Simulation summary

[PBEsol + Landauer transport] C-decorated (11-23)[1-100] symmetric tilt grain boundary in hcp Ru, interstitial, 3.63 solute atoms/nm² (remark: the same calculation in r2SCAN missed its lab check on pure metals' clean boundaries; may not be converged): impurity-induced excess boundary resistance (resistance × area) = -0.040 fΩ m², ASR (area-specific resistance) = 0.607 fΩ m², mean electron reflection probability = 51.3 %, Landauer conductance divided by cross-sectional area = 0.8441 ×10¹⁵ S/m²